Computed values

- amorphous Si29Se71: r2SCAN+rVV10 (remark: a learned potential made the glass) specific heat capacity in the harmonic approximation at 100 K 0.224 J/(g K), specific heat capacity in the harmonic approximation at 150 K 0.277 J/(g K), specific heat capacity in the harmonic approximation at 200 K 0.311 J/(g K), specific heat capacity in the harmonic approximation at 250 K 0.333 J/(g K), specific heat capacity in the harmonic approximation at 300 K 0.347 J/(g K), specific heat capacity in the harmonic approximation at 400 K 0.364 J/(g K)
- a-AsTeSe (atomic ratio As:Te:Se = 11:59:30): r2SCAN+rVV10 (remark: a learned potential made the glass) specific heat capacity in the harmonic approximation at 500 K 0.230 J/(g K), specific heat capacity in the harmonic approximation at 600 K 0.231 J/(g K)
- a-SiN0.389 (2.377 g/cc): r2SCAN+rVV10 (remark: a learned potential made the glass) specific heat capacity in the harmonic approximation at 500 K 0.888 J/(g K), specific heat capacity in the harmonic approximation at 600 K 0.927 J/(g K)
- a-Mg–Hf–Zr–O (17.6 at.% Mg, 12.2 at.% Hf, 9.4 at.% Zr and 60.8 at.% O): r2SCAN+rVV10 (remark: a learned potential made the glass) specific heat capacity in the harmonic approximation at 500 K 0.503 J/(g K), specific heat capacity in the harmonic approximation at 600 K 0.520 J/(g K)
- CoNbNiSi amorphous alloy (atomic ratio Co:Nb:Ni:Si = 50:20:15:15): r²SCAN (remark: a learned potential made the glass; some cells are partly ordered) specific heat capacity in the harmonic approximation at 100 K 0.215 J/(g K), specific heat capacity in the harmonic approximation at 150 K 0.292 J/(g K), specific heat capacity in the harmonic approximation at 200 K 0.334 J/(g K), specific heat capacity in the harmonic approximation at 250 K 0.357 J/(g K), specific heat capacity in the harmonic approximation at 300 K 0.371 J/(g K), specific heat capacity in the harmonic approximation at 400 K 0.387 J/(g K)
- a-Al–Ti–Zr–O (21.8 at.% Al, 10.7 at.% Ti, 4.4 at.% Zr and 63 at.% O): r2SCAN+rVV10 (remark: a learned potential made the glass) specific heat capacity in the harmonic approximation at 100 K 0.211 J/(g K), specific heat capacity in the harmonic approximation at 150 K 0.363 J/(g K), specific heat capacity in the harmonic approximation at 200 K 0.493 J/(g K), specific heat capacity in the harmonic approximation at 250 K 0.596 J/(g K), specific heat capacity in the harmonic approximation at 300 K 0.676 J/(g K), specific heat capacity in the harmonic approximation at 400 K 0.782 J/(g K)
- FeHfWB amorphous alloy (atomic ratio Fe:Hf:W:B = 57:13:10:20): r²SCAN (remark: a learned potential made the glass) specific heat capacity in the harmonic approximation at 500 K 0.312 J/(g K), specific heat capacity in the harmonic approximation at 600 K 0.317 J/(g K)
- amorphous Ge28Ga19Se53: r2SCAN+rVV10 (remark: a learned potential made the glass) specific heat capacity in the harmonic approximation at 100 K 0.228 J/(g K), specific heat capacity in the harmonic approximation at 150 K 0.274 J/(g K), specific heat capacity in the harmonic approximation at 200 K 0.296 J/(g K), specific heat capacity in the harmonic approximation at 250 K 0.308 J/(g K), specific heat capacity in the harmonic approximation at 300 K 0.314 J/(g K), specific heat capacity in the harmonic approximation at 400 K 0.321 J/(g K)
- amorphous Sb25As14Se61: r2SCAN+rVV10 (remark: a learned potential made the glass) specific heat capacity in the harmonic approximation at 500 K 0.276 J/(g K), specific heat capacity in the harmonic approximation at 600 K 0.277 J/(g K)
- amorphous Ni73Si27: r²SCAN (remark: a learned potential made the glass; some cells are partly ordered) specific heat capacity in the harmonic approximation at 100 K 0.238 J/(g K), specific heat capacity in the harmonic approximation at 150 K 0.334 J/(g K), specific heat capacity in the harmonic approximation at 200 K 0.389 J/(g K), specific heat capacity in the harmonic approximation at 250 K 0.421 J/(g K), specific heat capacity in the harmonic approximation at 300 K 0.441 J/(g K), specific heat capacity in the harmonic approximation at 400 K 0.463 J/(g K)
- CoCuNbTiZr amorphous alloy (atomic ratio Co:Cu:Nb:Ti:Zr = 25:18.8:18.8:18.8:18.8): r²SCAN (remark: a learned potential made the glass) specific heat capacity in the harmonic approximation at 500 K 0.348 J/(g K), specific heat capacity in the harmonic approximation at 600 K 0.351 J/(g K)
- a-Si–Al–O–N (33.4 at.% Si, 4.6 at.% Al, 39.1 at.% O and 23 at.% N): r2SCAN+rVV10 (remark: a learned potential made the glass) specific heat capacity in the harmonic approximation at 100 K 0.211 J/(g K), specific heat capacity in the harmonic approximation at 150 K 0.365 J/(g K), specific heat capacity in the harmonic approximation at 200 K 0.502 J/(g K), specific heat capacity in the harmonic approximation at 250 K 0.620 J/(g K), specific heat capacity in the harmonic approximation at 300 K 0.719 J/(g K), specific heat capacity in the harmonic approximation at 400 K 0.869 J/(g K)
- a-SiC0.562 (2.618 g/cc): r2SCAN+rVV10 (remark: a learned potential made the glass) specific heat capacity in the harmonic approximation at 500 K 0.947 J/(g K), specific heat capacity in the harmonic approximation at 600 K 0.993 J/(g K)
- CoNbP amorphous alloy (atomic ratio Co:Nb:P = 64:14:22): r²SCAN (remark: a learned potential made the glass) specific heat capacity in the harmonic approximation at 100 K 0.216 J/(g K), specific heat capacity in the harmonic approximation at 150 K 0.299 J/(g K), specific heat capacity in the harmonic approximation at 200 K 0.345 J/(g K), specific heat capacity in the harmonic approximation at 250 K 0.372 J/(g K), specific heat capacity in the harmonic approximation at 300 K 0.389 J/(g K), specific heat capacity in the harmonic approximation at 400 K 0.407 J/(g K)
- Co4Ta amorphous alloy: r²SCAN (remark: a learned potential made the glass) specific heat capacity in the harmonic approximation at 100 K 0.177 J/(g K), specific heat capacity in the harmonic approximation at 150 K 0.230 J/(g K), specific heat capacity in the harmonic approximation at 200 K 0.256 J/(g K), specific heat capacity in the harmonic approximation at 250 K 0.270 J/(g K), specific heat capacity in the harmonic approximation at 300 K 0.279 J/(g K), specific heat capacity in the harmonic approximation at 400 K 0.287 J/(g K)
- amorphous Si41B29Ca16Y14 oxide: r2SCAN+rVV10 (remark: a learned potential made the glass) specific heat capacity in the harmonic approximation at 500 K 0.875 J/(g K), specific heat capacity in the harmonic approximation at 600 K 0.929 J/(g K)
- FeTaP amorphous alloy (atomic ratio Fe:Ta:P = 78:10:12): r²SCAN (remark: a learned potential made the glass) specific heat capacity in the harmonic approximation at 100 K 0.207 J/(g K), specific heat capacity in the harmonic approximation at 150 K 0.278 J/(g K), specific heat capacity in the harmonic approximation at 200 K 0.316 J/(g K), specific heat capacity in the harmonic approximation at 250 K 0.336 J/(g K), specific heat capacity in the harmonic approximation at 300 K 0.349 J/(g K), specific heat capacity in the harmonic approximation at 400 K 0.363 J/(g K)
- amorphous Si56B25Ge10Li9 oxide: r2SCAN+rVV10 (remark: a learned potential made the glass) specific heat capacity in the harmonic approximation at 100 K 0.274 J/(g K), specific heat capacity in the harmonic approximation at 150 K 0.420 J/(g K), specific heat capacity in the harmonic approximation at 200 K 0.544 J/(g K), specific heat capacity in the harmonic approximation at 250 K 0.650 J/(g K), specific heat capacity in the harmonic approximation at 300 K 0.739 J/(g K), specific heat capacity in the harmonic approximation at 400 K 0.878 J/(g K)
- a-Sn–Zn–W–O (16.9 at.% Sn, 12 at.% Zn, 6.3 at.% W and 64.8 at.% O): r2SCAN+rVV10 (remark: a learned potential made the glass) specific heat capacity in the harmonic approximation at 100 K 0.170 J/(g K), specific heat capacity in the harmonic approximation at 150 K 0.245 J/(g K), specific heat capacity in the harmonic approximation at 200 K 0.303 J/(g K), specific heat capacity in the harmonic approximation at 250 K 0.346 J/(g K), specific heat capacity in the harmonic approximation at 300 K 0.378 J/(g K), specific heat capacity in the harmonic approximation at 400 K 0.420 J/(g K)
- a-In–Sn–Zr–O (17 at.% In, 10.8 at.% Sn, 8.3 at.% Zr and 63.8 at.% O): r2SCAN+rVV10 (remark: a learned potential made the glass) specific heat capacity in the harmonic approximation at 100 K 0.164 J/(g K), specific heat capacity in the harmonic approximation at 150 K 0.245 J/(g K), specific heat capacity in the harmonic approximation at 200 K 0.306 J/(g K), specific heat capacity in the harmonic approximation at 250 K 0.352 J/(g K), specific heat capacity in the harmonic approximation at 300 K 0.384 J/(g K), specific heat capacity in the harmonic approximation at 400 K 0.425 J/(g K)
- a-WSiN (atomic ratio W:Si:N = 56:5:39): r²SCAN (remark: a learned potential made the glass) specific heat capacity in the harmonic approximation at 100 K 0.0977 J/(g K), specific heat capacity in the harmonic approximation at 150 K 0.129 J/(g K), specific heat capacity in the harmonic approximation at 200 K 0.152 J/(g K), specific heat capacity in the harmonic approximation at 250 K 0.169 J/(g K), specific heat capacity in the harmonic approximation at 300 K 0.182 J/(g K), specific heat capacity in the harmonic approximation at 400 K 0.198 J/(g K)
- amorphous B75N15Si10 at 2.356 g/cm³: r2SCAN+rVV10 (remark: a learned potential made the glass) specific heat capacity in the harmonic approximation at 500 K 1.45 J/(g K), specific heat capacity in the harmonic approximation at 600 K 1.56 J/(g K)
- a-Zn–Al–Ga–O (17.4 at.% Zn, 13.5 at.% Al, 12.6 at.% Ga and 56.5 at.% O): r2SCAN+rVV10 (remark: a learned potential made the glass) specific heat capacity in the harmonic approximation at 100 K 0.229 J/(g K), specific heat capacity in the harmonic approximation at 150 K 0.341 J/(g K), specific heat capacity in the harmonic approximation at 200 K 0.431 J/(g K), specific heat capacity in the harmonic approximation at 250 K 0.501 J/(g K), specific heat capacity in the harmonic approximation at 300 K 0.554 J/(g K), specific heat capacity in the harmonic approximation at 400 K 0.625 J/(g K)
- a-GaSe (atomic ratio Ga:Se = 19:81): r2SCAN+rVV10 (remark: a learned potential made the glass) specific heat capacity in the harmonic approximation at 500 K 0.317 J/(g K), specific heat capacity in the harmonic approximation at 600 K 0.319 J/(g K)
- a-Si–Al–Ba–O (18.7 at.% Si, 9.9 at.% Al, 9.5 at.% Ba and 61.8 at.% O): r2SCAN+rVV10 (remark: a learned potential made the glass) specific heat capacity in the harmonic approximation at 100 K 0.224 J/(g K), specific heat capacity in the harmonic approximation at 150 K 0.325 J/(g K), specific heat capacity in the harmonic approximation at 200 K 0.407 J/(g K), specific heat capacity in the harmonic approximation at 250 K 0.475 J/(g K), specific heat capacity in the harmonic approximation at 300 K 0.530 J/(g K), specific heat capacity in the harmonic approximation at 400 K 0.612 J/(g K)
- a-SiN:H (36 at.% Si, 34 at.% N and 30 at.% H, 2.530 g/cc): r2SCAN+rVV10 (remark: a learned potential made the glass) specific heat capacity in the harmonic approximation at 100 K 0.205 J/(g K), specific heat capacity in the harmonic approximation at 150 K 0.368 J/(g K), specific heat capacity in the harmonic approximation at 200 K 0.524 J/(g K), specific heat capacity in the harmonic approximation at 250 K 0.668 J/(g K), specific heat capacity in the harmonic approximation at 300 K 0.794 J/(g K), specific heat capacity in the harmonic approximation at 400 K 0.993 J/(g K)
- amorphous Ge25Ga19Se46Te10: r2SCAN+rVV10 (remark: a learned potential made the glass) specific heat capacity in the harmonic approximation at 500 K 0.304 J/(g K), specific heat capacity in the harmonic approximation at 600 K 0.306 J/(g K)
- amorphous N52Si48 at 2.686 g/cm³: r2SCAN+rVV10 (remark: a learned potential made the glass) specific heat capacity in the harmonic approximation at 100 K 0.174 J/(g K), specific heat capacity in the harmonic approximation at 150 K 0.333 J/(g K), specific heat capacity in the harmonic approximation at 200 K 0.481 J/(g K), specific heat capacity in the harmonic approximation at 250 K 0.607 J/(g K), specific heat capacity in the harmonic approximation at 300 K 0.711 J/(g K), specific heat capacity in the harmonic approximation at 400 K 0.861 J/(g K)
- a-Ta–Al–Hf–Si–O (14.5 at.% Ta, 11.8 at.% Al, 4.3 at.% Hf, 2.3 at.% Si and 67.1 at.% O): r2SCAN+rVV10 (remark: a learned potential made the glass) specific heat capacity in the harmonic approximation at 500 K 0.442 J/(g K), specific heat capacity in the harmonic approximation at 600 K 0.462 J/(g K)
- a-Sn–Al–O (27.6 at.% Sn, 6.9 at.% Al and 65.5 at.% O): r2SCAN+rVV10 (remark: a learned potential made the glass) specific heat capacity in the harmonic approximation at 500 K 0.487 J/(g K), specific heat capacity in the harmonic approximation at 600 K 0.505 J/(g K)
- a-Zn–Ga–In–W–O (18.5 at.% Zn, 9.3 at.% Ga, 6.9 at.% In, 5.6 at.% W and 59.7 at.% O): r2SCAN+rVV10 (remark: a learned potential made the glass) specific heat capacity in the harmonic approximation at 500 K 0.482 J/(g K), specific heat capacity in the harmonic approximation at 600 K 0.497 J/(g K)
- amorphous In43Ge22Sn19Si16 oxide: r2SCAN+rVV10 (remark: a learned potential made the glass) specific heat capacity in the harmonic approximation at 100 K 0.179 J/(g K), specific heat capacity in the harmonic approximation at 150 K 0.263 J/(g K), specific heat capacity in the harmonic approximation at 200 K 0.329 J/(g K), specific heat capacity in the harmonic approximation at 250 K 0.379 J/(g K), specific heat capacity in the harmonic approximation at 300 K 0.418 J/(g K), specific heat capacity in the harmonic approximation at 400 K 0.470 J/(g K)